Y4PSb3 in Cmmm was studied in SCAN+rVV10 (remark: doubtful: it includes the strain energy of another functional's geometry), where its ΔH_f equals -1.40 eV per atom.

Within LDA, hexagonal Al1 Co1 Mg3 Pt1 Y3 in P-6 (remark: doubtful: it includes the strain energy of another functional's geometry) is found to have a ΔH_f of -0.42 eV per atom.

Within GW (G0W0@HSE06), trigonal B1 In1 P1 Sb1 in P3m1 is found to have a theoretical E_g of 1.03 eV.

Within r2SCAN+D3(BJ), monoclinic C22H18N4O6S2 in P21/c (uniaxially strained by +1.5% along [100], zero transverse strain) is found to have a harmonic average of the effective mass of holes over crystal directions of 4.017 mₑ, an energy relative to the unstrained structure of 0.254 meV/atom and a σ (uniaxial, tension positive) of 0.537 GPa.

Within PBEsol, orthorhombic C2 W3 in Cmcm is found to have a mean atomic volume of 11.3 Å³/atom.

Within HSEsol+SOC, monoclinic Ag1 Cu6 Ni1 in P2/m (at a pressure of 7.5 GPa) is found to have a theoretical E_g of 0.00 eV.

Heusler MnCo2Ge (-1.5% (001) biaxial strain) was studied in PBEsol, where its density ρ equals 9.127 g/cm3, its average nearest-neighbour interatomic distance equals 2.439 angstrom, its minimum first-shell distance around Ge equals 2.439 angstrom, its maximum distance from Ge to its first-shell neighbors equals 2.439 angstrom and its strain perpendicular to the (001) plane equals 1.908 %.

Within PET-OMat-S (machine-learned potential), Cu4Sn in R-3m is found to have a bulk elastic modulus of 93 GPa.

triclinic Nb1 O6 Ta3 in P-1 (-2.4% [100] uniaxial strain) was studied in PBEsol, where its harmonic average of the effective mass of holes over crystal directions equals 2.741 mₑ, its energy relative to the unstrained structure equals 6.501 meV/atom and its σ (uniaxial, tension positive) equals -6.254 GPa.

Within r2SCAN, cubic Ag7 La1 O12 in Im-3 is found to have a mean atomic volume of 12.2 Å³/atom.

Within LDA, Ru2CoPt4Cu in P4/mmm is found to have a net spin moment of 0.38 μB/atom.

Within PET-OMAD-S (machine-learned potential), rhombohedral Al3 N7 Sc4 in R3m is found to have a lowest q = 0 optical phonon frequency ν_opt (minus sign if imaginary) of 95.01 cm-1.

Within HSE06, trigonal Au2 In2 Sb1 in P3m1 (at a pressure of 1 GPa) is found to have a theoretical E_g of 0.00 eV.

C6H12N2O4Sn in C2/c was studied in r2SCAN+rVV10, where its lowest q = 0 optical phonon frequency ν_opt (minus sign if imaginary) equals 31.41 cm-1.

Within GW (G0W0@r2SCAN), monoclinic Fe1 Ga1 I6 in Cm (at a pressure of 0.5 GPa) is found to have a theoretical E_g of 2.88 eV.

tetragonal Al1 K1 Se2 in I-42d was studied in MS2, where its harmonic average of the effective mass of holes over crystal directions equals 0.859 mₑ.